[HSE06 ΔSCF on r²SCAN+rVV10 geometries] amorphous SiO2 surface at a coverage of 4.1 Si-CH3 groups per nm², surface Si atom (bonded to 2 O and C, and to O of the adsorbate; 1.5 Å below the adsorbate-free surface's top heavy atom) beside adsorbed atomic O, adsorbed at an areal density of 0.69/nm² (remark: its lab check passed, but had no case like this; one small patch, and a learned potential made the glass; at best metastable, as a reacted form is lower; a bond of the surface opens): Si 2p3/2 binding energy (referenced to the vacuum level of the adsorbate-free surface, calibrated to one measured line) = 107.43 eV, EB(Si 2p3/2) − EB(substrate Si 2p3/2) = -0.67 eV
[DFT-r2SCAN] amorphous InGaZnO4 with a low mass density of 4.75 g cm⁻³, O atom (bonded to 2 In and 1 Zn; 3.41 Å from the defect) at interstitial H (charge -1; as H on metal; nearest metals In at 1.8 Å, Ga at 2.7 Å, Zn at 2.8 Å, Ga at 3.1 Å and In at 3.3 Å) (remark: such values missed their lab check; a learned potential made the glass; usually not the lowest form at this charge): ¹⁷O NMR quadrupolar coupling parameter C_Q = 5.22 MHz, EFG tensor asymmetry = 0.28
[BEEF-vdW on rescaled rev-vdW-DF2 geometries] substitutional Zn at the Ta site 3.3 Å below the Si-terminated TaSi2(10-12) surface (remark: the same calculation in rev-vdW-DF2 missed its lab check on pure metals): Zn-for-Ta substitution energy vs. solid zinc and tantalum = 3.23 eV, segregation energy relative to the equivalent site 4.2 Å below the surface (negative if this site is favored) = -0.52 eV
[a collision-limit estimate on r²SCAN-D4//PBE0-D3(BJ) with Lindemann falloff] gas-phase reaction Ni(CH2CHCH2)Cp → Ni(CH2CHCH2) + Cp (remark: not checked against measurements): log10 of the upper-bound rate coefficient in s⁻¹ (300 °C, 100 Pa N2 buffer gas) = -16.6
[transition-state theory on rev-vdW-DF2//r²SCAN+rVV10] Si(100)-(2×1), with one H on each dimer atom, reaction Si-H* + RuCpEt(CO)2 → Si-RuEt(CO)2* + CpH (RuCpEt(CO)2 = dicarbonyl(cyclopentadienyl)(ethyl)ruthenium), 1.18 nm² cell, gas at 10 Pa (remark: not checked against measurements): Arrhenius activation energy for desorption of the gaseous product at 250 °C = 0.51 eV, base-10 logarithm of the product desorption rate constant in s⁻¹ at 250 °C = 12.8
[r²SCAN+rVV10] free-standing (-101) slab of monoclinic (P21/c) ZrO2 with 8 cation layers, H2O coverage of 3 per 35 Å² on each side (remark: not checked against measurements): surface stress fxx (x along the 5.23 Å cell edge, tensile > 0) = 1.83 N/m, in-plane surface stress normal to the 5.23 Å lattice vector (positive = tensile) = -0.79 N/m, absolute value of the shear surface stress τxy with x parallel to the 5.23 Å lattice vector = 0.01 N/m
[r²SCAN+rVV10//rev-vdW-DF2] RhH(CO)* dissociation into RhH* and CO* on Rh(111) (remark: the same calculation in rev-vdW-DF2 missed its lab check; the slab's lower magnetic state isn't used): activation energy from the adsorbed reactant = 0.36 eV
[scalar-relativistic LDA] neutral Cu atom interacting with a neutral Pt atom in vacuum, lowest state found, referenced to the free atoms (remark: not checked against measurements): interaction potential at an internuclear distance of 0.8 Å = 442.4 eV, interaction potential at an internuclear distance of 0.9 Å = 263.1 eV
[TASK on r²SCAN geometries] 3C-SiC (F-43m) with Sb on 1.56% of the C sites (7.6×10²⁰ cm⁻³), periodic array of neutral dopants, at the undoped r2SCAN lattice, no spin-orbit coupling (remark: not checked against measurements): shift of the lowest split CBM level upon doping = -0.344 eV, spectral weight (split conduction band edge, lowest level) = 32 %, shift with doping of the next-to-lowest level of the split conduction band minimum (CBM) = 0.025 eV, spectral weight of the second-lowest level of the split conduction band edge = 66 %
[transition-state theory on optB88-vdW//r²SCAN+rVV10] clean (0001) facet of Ru, reaction HfCl4 → HfCl3* + Cl* at a full inhibitor layer of iodoethane (bound by EtI → C2H4* + I* + ½ H2; 2.5 per nm²), less one molecule per cell,, 1.57 nm² supercell, gas pressure 10 Pa (remark: not checked against measurements; from a constrained structure, not a true saddle; with estimated vibrations): kB T² d ln k/dT for the reaction from the adsorbed state at 250 °C = 0.50 eV, decadic logarithm of the rate coefficient in s⁻¹ for reaction out of the adsorbed state at 250 °C = 8.3, log10 kr (reverse reaction, kr in s⁻¹) at 250 °C = 9.3, log10 of the one-way (forward) rate per site in s⁻¹ at 250 °C, with no reverse reaction = 4.1
[B3LYP-D4/C-PCM] third intermediate in the aqueous cleavage of the Si-N bond of Si(NH2)2-NH in the ring Si(NH2)2NH(SiH2NH)3 (a cluster model of silicon nitride) by HF, 3 further explicit waters, etchant at 1 mol/L, associative path; at this point: adduct: Si-N bond distance (bond to the leaving group) = 2.102 Å, d(Si–F) of the new bond = 1.717 Å, ∠(new bond, bond to LG) = 175 °
[detailed balance with unit sticking on optB88-vdW//rev-vdW-DF2] MoO3(ads) on Mo(321) (remark: the same calculation in rev-vdW-DF2 missed its lab check on binding energies): log10(k_des/s⁻¹) at 200 °C = -59.5, log10(k_des/s⁻¹) at 300 °C = -46.0, log10(k_des/s⁻¹) at 400 °C = -36.5
[r²SCAN+rVV10] one HF molecule on free-standing monolayer 1H-WSe2 with two Se vacancies, one in each face and as close as they can be, dissociated and chemisorbed (remark: one such state, which may not be the lowest): vertical distance from the center of mass (COM) to the sheet's midplane = 1.20 Å, in-plane separation between the molecular center of mass (COM) and the center of the defect = 0.03 Å, Bader charge of the molecule's atoms together = -1.12 e, shortest H(molecule)–W(sheet) distance = 1.86 Å, shortest F(molecule)–W(sheet) distance = 2.19 Å, F-H distance between the molecule's formerly bonded atoms = 2.275 Å
[DFT-r2SCAN] zircon (ZrSiO4), Ge substitutional on Si (Ge(Si)) (remark: this charge state isn't settled): Q_Bader(Ge), q = -2 = 1.38 e
[rev-vdW-DF2] a 4-atom Au cluster on bare monoclinic HfO2(-111), unreacted with the surface (remark: the same calculation in r2SCAN+rVV10 missed its lab check; the flat form isn't level): energy of the heaped or upright form less the flat-lying form = 0.00 eV
[DFT-r2SCAN] Cu (Fm-3m, cubic), Ag-F complex formed by replacing two Cu atoms with one Ag and one F, 108-site cell, d_pair = 4.14 Å, site-to-site distance 4.37 Å, 2 host neighbors in common (remark: this method missed its lab check on indium's pairs in Cu and Ag): binding energy of the complex (positive if association is favoured) = 0.003 eV